Computed values

According to optB88-vdW//rev-vdW-DF2, HBr adsorbed on Si-terminated Mo3Si(110) precovered with 7.4 Br per nm² (1.35 nm² cell) (remark: the same calculation in rev-vdW-DF2 missed its lab check on clean surfaces) has an adsorption energy, with more negative values meaning stronger binding of -0.30 eV.
At the r²SCAN+rVV10//rev-vdW-DF2 level, H2O adsorbed on Mo(110) precovered with 5.3 Cl per nm² (1.12 nm² cell) (remark: the same calculation in rev-vdW-DF2 missed its lab check on clean surfaces) shows an adsorption energy, with more negative values meaning stronger binding of -0.73 eV and an adsorption energy relative to that on the clean surface (positive = destabilized) of 0.07 eV.
According to r²SCAN+rVV10//rev-vdW-DF2, RuF5 adsorbed on Ru/Si-terminated CsCl-type RuSi(110) precovered with 4.1 I per nm² (supercell area of 0.97 nm²) (remark: the same calculation in rev-vdW-DF2 missed its lab check on clean surfaces; the surface itself rearranges; an adsorbed state may be short-lived; it may split as it lands) has an adsorption energy, with more negative values meaning stronger binding of -3.16 eV and an adsorption energy relative to that on the clean surface (positive = destabilized) of 1.38 eV.
According to r²SCAN+rVV10//rev-vdW-DF2, adsorbed H$_{2}$ on the Al-terminated γ-phase TiAl(110) slab with a preadsorbed H coverage of 8.8 nm⁻² (cell cross-section 1.37 nm^2) (remark: the same calculation in rev-vdW-DF2 missed its lab check on clean surfaces; the slab's lower magnetic state isn't used) has an adsorption energy, with more negative values meaning stronger binding of 0.04 eV and an adsorption energy relative to that on the clean surface (positive = destabilized) of 0.08 eV.
According to ωB97M-V//r²SCAN+rVV10, atomic N adsorbed on bare 4H-SiC(11-20) (θ = 0.93 nm⁻²) (remark: the same calculation in r2SCAN+rVV10 missed its lab check; a bond of the surface opens) has an E$_{ad}$ (negative values indicate attraction to the surface) of -4.41 eV and a ΔE$_{ads}$ relative to ½ N$_{2}$(g) of 0.60 eV.
According to r²SCAN+rVV10//rev-vdW-DF2, RhCl(PF3)2 on O-precovered Rh(211) (7.9 O/nm²) (supercell area of 1.78 nm²) (remark: the same calculation in rev-vdW-DF2 missed its lab check on clean surfaces; the surface itself rearranges; the layer rearranges into a higher form than its reference, and a lower one may exist; it may split as it lands; the slab's lower magnetic state isn't used) has an adsorption energy, with more negative values meaning stronger binding of -3.17 eV.
At the RPBE//rev-vdW-DF2 level, 1,3-CHD on Ru(0001) with 4.9 preadsorbed C$_{2}$H$_{5}$ per nm² (1.02 nm² cell, chd: 1,3-cyclohexadiene) (remark: the same calculation in rev-vdW-DF2 missed its lab check on clean surfaces; the layer has a lower arrangement that the search missed; the search may have missed a lower arrangement of the layer) shows an adsorption energy, with more negative values meaning stronger binding of 1.67 eV and an adsorption energy relative to that on the clean surface (positive = destabilized) of 2.39 eV.
At the rev-vdW-DF2//r²SCAN+rVV10 level, SiH2(NHtBu)2 adsorbed on chlorinated rutile TiO2(110), with 2.6 terminal Cl and 2.6 bridging Cl per nm² (coverage 0.44 per nm², intact) (remark: not checked against measurements; depends on the slab's thickness; at best metastable, as a reacted form is lower in r2SCAN+rVV10; a bond of the surface opens) shows an E$_{ad}$ (negative values indicate attraction to the surface) of -1.18 eV.
According to HSE06-D3//r²SCAN+rVV10, HNMe2 adsorbed on AlN(0001), with three F for every four top Al atoms (1.00 intact molecules per nm²) (remark: not checked against measurements; the slab has an unscreened polarization field; a bond of the surface opens) has an E$_{ad}$ (negative values indicate attraction to the surface) of -2.69 eV.
At the RPBE-D3//r²SCAN+rVV10 level, HBr adsorbed at the bare (10-10) face of β-Si$_{3}$N$_{4}$ (0.76 intact molecules per nm²) (remark: not checked against measurements; at best metastable, as a reacted form is lower in r2SCAN+rVV10) shows an E$_{ad}$ (negative values indicate attraction to the surface) of -0.65 eV.
At the rev-vdW-DF2 level, HI adsorbed on Al-terminated D023-ZrAl3(110) (remark: this method missed its lab check; some starts fell apart, so it may be short-lived) shows an adsorption energy, with more negative values meaning stronger binding of -0.38 eV.
According to RPBE//rev-vdW-DF2, Ni(CO)4 adsorbed on Ni-terminated δ-Ni2Si(100) (axes b < a < c) precovered with 22.9 Ni per nm² (cell cross-section 1.05 nm^2) (remark: the same calculation in rev-vdW-DF2 missed its lab check on clean surfaces; it may split as it lands) has an adsorption energy, with more negative values meaning stronger binding of -1.05 eV.
According to rev-vdW-DF2, Si2Cl6 adsorbed on Si-terminated C54-TiSi2(111) precovered with 13.2 F per nm² (1.36 nm² cell) (remark: this method missed its lab check on clean surfaces; the surface itself rearranges; the layer rearranges into a lower form than its reference; the layer has a lower arrangement that the search missed; the search may have missed a lower arrangement of the layer; may include a further rebuilding of the surface; the layer is metastable) has an adsorption energy, with more negative values meaning stronger binding of -0.42 eV and an adsorption energy relative to that on the clean surface (positive = destabilized) of 0.07 eV.
According to rev-vdW-DF2, IrF$_{5}$(ads) on Ir(100) (remark: this method missed its lab check) has an adsorption energy, with more negative values meaning stronger binding of -4.16 eV and a formation energy E$_{f}$ with respect to solid iridium and gaseous HF and H$_{2}$ of 2.17 eV.
According to ωB97M-V//r²SCAN+rVV10, SiH$_{2}$I$_{2}$ adsorbed on bare bixbyite-structured In$_{2}$O$_{3}$(111) (0.56 intact molecules per nm²) (remark: not checked against measurements; at best metastable, as a reacted form is lower in r2SCAN+rVV10) has an E$_{ad}$ (negative values indicate attraction to the surface) of -1.05 eV.
At the ωB97M-V//r²SCAN+rVV10 level, SiMe3Cl adsorbed on bare amorphous HfO2 (0.84 intact molecules per nm²) (remark: not checked against measurements; one small patch, and a learned potential made the glass; at best metastable, as a reacted form is lower in r2SCAN+rVV10) shows an E$_{ad}$ (negative values indicate attraction to the surface) of -1.14 eV.
At the optB88-vdW//rev-vdW-DF2 level, RhF$_{6}$ adsorbed on Si-terminated MnP-type RhSi(011) (axes b < a < c) precovered with 12.6 Si per nm² (cell cross-section 1.58 nm^2) (remark: the same calculation in rev-vdW-DF2 missed its lab check on clean surfaces; the surface itself rearranges; the layer rearranges into a higher form than its reference, and a lower one may exist; an adsorbed state may be short-lived; it may split as it lands; the search may have missed a lower arrangement of the layer) shows an adsorption energy, with more negative values meaning stronger binding of -8.14 eV.
At the HSE06-D3//r²SCAN+rVV10 level, PH3 adsorbed on Ge(110), with one H on each top Ge atom (coverage 0.74 per nm², intact) (remark: not checked against measurements) shows an E$_{ad}$ (negative values indicate attraction to the surface) of -0.22 eV.
According to r²SCAN+rVV10, ZnEt2 adsorbed on bare monoclinic ZrO2(001) (0.93 intact molecules per nm²) (remark: not checked against measurements; the surface is metastable, as it has a lower form) has an E$_{ad}$ (negative values indicate attraction to the surface) of -1.87 eV.
At the optB88-vdW//rev-vdW-DF2 level, Ta(CH3)3Cl2 adsorbed on Si-terminated TaSi2(10-12) precovered with 6.5 CH3 per nm² (1.53 nm² cell) (remark: the same calculation in rev-vdW-DF2 missed its lab check on clean surfaces; the surface itself rearranges) shows an adsorption energy, with more negative values meaning stronger binding of -0.65 eV.
According to HSE06-D3//r²SCAN+rVV10, Sn(NMe2)4 adsorbed on bare In0.5Ga0.5As(110) (coverage 0.51 per nm², intact) (remark: the same calculation in r2SCAN+rVV10 missed its lab check; partly dissociated, with a bond stretched by over 18%; the alloy is an ordered stand-in) has an E$_{ad}$ (negative values indicate attraction to the surface) of -2.42 eV.
At the rev-vdW-DF2//r²SCAN+rVV10 level, HNMe2 adsorbed on hydroxylated tetragonal SrTiO3(001), SrO-ended, with 3.3 OH that bridge two Sr and 3.3 lattice OH per nm² (0.83 intact molecules per nm²) (remark: not checked against measurements; the real surface's reconstruction is left out; the surface is metastable, as it has a lower form) shows an E$_{ad}$ (negative values indicate attraction to the surface) of -0.76 eV.
According to r²SCAN+rVV10, SiH3(NMe2) adsorbed on bare WC(0001), ending in W (1.14 intact molecules per nm²) (remark: this method missed its lab check) has an E$_{ad}$ (negative values indicate attraction to the surface) of -3.66 eV.
According to RPBE//rev-vdW-DF2, Ni(Me-amd)2 adsorbed on Al/Ni-terminated NiAl(110) precovered with 11.0 H per nm² (1.64 nm² cell, Me-amd: N,N'-dimethylacetamidinate) (remark: the same calculation in rev-vdW-DF2 missed its lab check on clean surfaces) has an adsorption energy, with more negative values meaning stronger binding of -0.58 eV and an adsorption energy relative to that on the clean surface (positive = destabilized) of 0.39 eV.
According to rev-vdW-DF2//r²SCAN+rVV10, SiHCl3 adsorbed on Si(110), with one H on each top Si atom (coverage 0.80 per nm², intact) (remark: not checked against measurements) has an E$_{ad}$ (negative values indicate attraction to the surface) of -0.29 eV.
According to HSE06-D3//r²SCAN+rVV10, GaN(0001) with OH on three of every four top Ga atoms and H$_{2}$O on the fourth, with adsorbed GeH$_{4}$ (0.95 intact molecules per nm²) (remark: not checked against measurements; the slab has an unscreened polarization field; the surface is metastable, as it has a lower form) has an E$_{ad}$ (negative values indicate attraction to the surface) of -0.25 eV.
At the rev-vdW-DF2 level, I-precovered (6.2 nm⁻²), Al-terminated θ-CuAl$_{2}$(001) with adsorbed Al(C$_{2}$H$_{5}$)$_{3}$ (cell cross-section 1.46 nm^2) (remark: this method missed its lab check on clean surfaces) shows an adsorption energy, with more negative values meaning stronger binding of -0.64 eV.
At the rev-vdW-DF2//r²SCAN+rVV10 level, the ZrCl$_{4}$ adsorption complex on an isolated two-dimensional MoSe$_{2}$ single layer (0.66 intact molecules per nm²) (remark: not checked against measurements) shows an E$_{ad}$ (negative values indicate attraction to the surface) of -0.42 eV.
At the r²SCAN+rVV10//rev-vdW-DF2 level, Co(CO)$_{3}$(NO)* on Al/Co-terminated CoAl(110) precovered with 4.4 CH$_{3}$/nm² (cell cross-section 0.91 nm^2) (remark: the same calculation in rev-vdW-DF2 missed its lab check on clean surfaces; the layer rearranges into a higher form than its reference, and a lower one may exist; the slab's lower magnetic state isn't used) shows an adsorption energy, with more negative values meaning stronger binding of -2.80 eV.
According to r²SCAN+rVV10, B2H6 adsorbed on hydroxylated wurtzite ZnO(0001), with 5.6 bridging OH per nm² (coverage 0.92 per nm², intact) (remark: not checked against measurements; the slab has an unscreened polarization field; at best metastable, as a reacted form is lower in r2SCAN+rVV10) has an E$_{ad}$ (negative values indicate attraction to the surface) of -0.41 eV.
According to rev-vdW-DF2, SiCl4 adsorbed on Si-terminated tetragonal WSi2(112) precovered with 9.6 CO per nm² (1.24 nm² cell) (remark: this method missed its lab check on clean surfaces; the surface itself rearranges; the layer rearranges into a lower form than its reference; the layer has a lower arrangement that the search missed; the search may have missed a lower arrangement of the layer; may include a further rebuilding of the surface; the layer is metastable) has an adsorption energy, with more negative values meaning stronger binding of -0.43 eV and an adsorption energy relative to that on the clean surface (positive = destabilized) of -0.02 eV.
At the rev-vdW-DF2 level, adsorbed Al(C$_{2}$H$_{5}$)$_{3}$ on Al-terminated Al$_{3}$Ti(110) carrying 10.0 pre-adsorbed Cl per nm² (cell cross-section 1.4 nm^2) (remark: this method missed its lab check on clean surfaces; the surface itself rearranges; the layer has a lower arrangement that the search missed; may include a further rebuilding of the surface) shows an adsorption energy, with more negative values meaning stronger binding of -0.79 eV.